First-principles data

Compound	Space group	Functional	Volume per atom [A^3/atom]
Rb2CdSeSO6	R3m	DFT-PBEsol	16.4